According to r2SCAN, tetragonal Li4HfS4 (space group I-42m) has a calculated lowest direct band-gap energy E_dir of 3.965 eV.
At the r²SCAN+D3(BJ)-ATM level, trigonal HfTi2SiC4 (space group P3m1) ((0001) biaxial strain, ε = +1.6%) shows a softest optical mode frequency at q = 0 (negative if unstable) of 85.24 cm-1.
According to PET-MAD-S 1.6 (machine-learned potential), In4GaP3As2 (space group R3m) has a softest optical mode frequency at q = 0 (negative if unstable) of 34.31 cm-1.
At the HSE06 level, cubic TaMnIrAl (space group F-43m) (uniaxially strained by +1.5% along [111], zero transverse strain) shows a calculated lowest direct band-gap energy E_dir of 1.454 eV, an energy relative to the unstrained structure of 4.562 meV atom⁻¹ and a uniaxial tensile stress (negative in compression) of 6.828 GPa.
At the r²SCAN+D3(BJ) level, rhombohedral LiMg3Zn6Al2 (space group R3m) shows a N(E) within ~0.4 eV of E_F of 0.261 states/eV per atom and a mixing energy relative to Mg2Zn3Al and Li2Zn3Al in the R-3m structure of -10.03 meV atom⁻¹.
At the HSE06 level, monoclinic LaAgInGa2 (space group C2) shows an average volume per atom of 22.4 Å^3/atom.
According to r²SCAN-L, hexagonal Ag4Pt2GaGe (space group P-6m2) (remark: doubtful: it includes the strain energy of another functional's geometry) has an E_f of -0.12 eV/atom.
According to HSE06, tetragonal PdAuAgCu (space group P4mm) has an average volume per atom of 15.5 Å^3/atom.
At the r2SCAN level, InNi2Ga (space group P4/mmm) shows a N(E) within ~0.2 eV of E_F of 0.422 states/eV per atom, a ⟨v_F⟩ of 6.660 10⁵ m/s, a polarization-averaged intraband plasma energy of 6.609 eV, an in-plane Drude plasma frequency of 6.900 eV, a ħω_p,c of 5.984 eV and a direction-averaged ρλ of 8.440 10⁻¹⁶ Ω m².
At the PBEsol level, triclinic CdInGaTe2S2 (space group P1) (remark: doubtful) shows a relative permittivity ε_r (electronic contribution, averaged over directions) of 8.589 and a mean long-wavelength refractive index of 2.931.
At the r²SCAN+rVV10 level, triclinic Sn3SiS4Te4 (space group P1) shows a mixing energy relative to SiSTe and SnSTe in the P21/c structure of -0.359 meV atom⁻¹.
At the HSEsol level, monoclinic Zr2CoGe (space group P21/m) shows a calculated energy gap of 0.00 eV.
According to PBEsol, Hf3ZrN2S2 (space group P3m1) (on the lattice of Hf3ZrC2S2) has an e-ph resistivity at 300 K (I ∥ ab) of 22.10 μΩ cm, a c-axis electron-phonon resistivity at 300 K of 53.93 μΩ cm, an electron-phonon interaction constant lambda of 0.643 and a mean free path of electrons at 300 K of 4.549 nm.
According to r2SCAN, wurtzite carborundum has an a-axis length of 3.074 Å, a c-axis length of 5.047 Å, a mass density of 3.223 g/cm^3, an avg. NN distance r_NN of 1.882 Å, a shortest Si–neighbor distance in the first coordination shell of 1.882 Å and a maximum distance from Si to its first-shell neighbors of 1.897 Å. Experiment gives it a = 3.08, c = 5.05 Å (2H (wurtzite)) and a density of 3.2 g/cm³ (2H wurtzite, single crystal, X-ray density, X-ray diffraction).
According to r2SCAN, hexagonal YTiPt4Al2 (space group P-6m2) (at the lattice parameters of YScPt4Al2) has a N(E) within ~0.2 eV of E_F of 0.618 states/eV per atom.
At the PET-OMat-S+D3(BJ) (machine-learned potential) level, triclinic AsTeS2 (space group P1) shows a VRH shear modulus G of 11.84 GPa, a polycrystalline Young's modulus (Hill) of 27.23 GPa, a VRH Poisson's ratio of 0.150, a longitudinal sound speed in the polycrystalline material of 2.575 km s⁻¹, an aggregate shear-wave velocity V_S of 1.653 km s⁻¹ and a Debye temperature Θ_D from the average sound velocity of 183.5 K.